DFT results

- Pm3̄m SrTiO₃ (100) on P2₁/m TiS₃ (001), lattice match 3: r2SCAN+rVV10 shortest distance across 3.14 Å
- Fm3̄m Al (100) on I4mm BaSrTi₂O₆ (110) [perovskite (100)]: r2SCAN+rVV10 shortest distance across 1.91 Å, interface dipole 0.122 eV
- P63/mmc La(0001) on Immm RbO(011): r2SCAN+rVV10 shortest distance across 2.26 Å, interface dipole 3.32 eV
- Fm3̄m Au (111) on C2/c Y₂MoO₆ (110): r2SCAN+rVV10 shortest distance across 2.24 Å, interface dipole 0.161 eV
- Cmcm TiSi₂ (010) on R3̄c InF₃ (112̄0), lattice match 2: r2SCAN+rVV10 shortest distance across 1.82 Å, interface dipole -2.55 eV
- P6₃/mmc Mg (0001) on Pm3̄m ScF₃ (100): r2SCAN+rVV10 shortest distance across 1.89 Å, interface dipole -0.495 eV
- Fm-3m Co2MnSi(211) on P-3m1 MgBr2(0001), fit 2: r2SCAN+rVV10 shortest distance across 3.07 Å, interface dipole 0.825 eV
- Fm3̄m Ir (100) on Fm3̄m MgO (100): r2SCAN+rVV10 shortest distance across 2.23 Å, interface dipole 2.18 eV